| Compound | Space group | System | Theory | Remark | Result |
|---|---|---|---|---|---|
| Y$_{2}$RuSi$_{2}$ | P4/mbm, no. 127 | - | r2SCAN+rVV10 | - | E$_{f}$ -0.84 eV atom⁻¹ |
| Sc2FePd | P4/mmm | - | DFT-PBEsol | - | bulk elastic modulus 130 GPa |
| Tl$_{2}$GaAl$_{2}$N$_{5}$ | I$\bar{4}$m2, no. 119 | - | DFT-PBEsol | without LO-TO splitting | ω$_{max}$(Γ) 672 cm^-1 |
| Pt$_{4}$AgTiCu$_{4}$ | Pmmm, no. 47 | -3% (100) biaxial strain | DFT-HSE06 | - | cell volume per atom 13.9 Å3/atom |
| GaAl$_{2}$N$_{3}$ | P6$_{3}$mc, no. 186 | - | DFT-r2SCAN | - | lowest optical phonon frequency at Γ (imaginary shown as negative) 92.79 cm^-1; mean κ$_{lat}$ (T = 300 K) 162.6 W m⁻¹ K⁻¹; κ$_{L}$ (⊥ c, 300 K) 195.2 W m⁻¹ K⁻¹; lattice thermal conductivity κ$_{L}$ along c at 300 K 97.56 W m⁻¹ K⁻¹; average lattice thermal conductivity of the isotopically pure crystal at 300 K 170.7 W m⁻¹ K⁻¹ |
| Sc$_{6}$SnSi$_{2}$Te$_{3}$ | C2/m, no. 12 | - | DFT-HSE06 | - | calculated bandgap 0.00 eV |
| Al$_{2}$AsSb | Pmm2, no. 25 | - | DFT-PBEsol | doubtful | static dielectric constant 12.8 |
| Sr2IrH5 | I4mm | +3.6% uniaxial strain along [001] | PET-OMAD-S (machine-learned potential) | - | cell volume per atom 13.6 Å3/atom |
| GaAl4P2As3 | Imm2 | - | GFN1-xTB (tight binding) | - | lowest optical phonon frequency at Γ (imaginary shown as negative) 54.35 cm^-1 |
| BaPt$_{4}$Cd | F$\bar{4}$3m, no. 216 | in the unit cell of BaPt$_{4}$In | DFT-r2SCAN | - | lowest optical phonon frequency at Γ (imaginary shown as negative) 57.66 cm^-1 |
| Na$_{2}$Pt$_{3}$Te$_{4}$ | Fmmm, no. 69 | - | mTASK | - | DOS within ~0.2 eV of E$_{F}$ 0.123 states/eV per atom |
| Zr$_{8}$MgAl | P4/m, no. 83 | - | DFT-PBEsol | without LO-TO splitting | ω$_{max}$(Γ) 276 cm^-1 |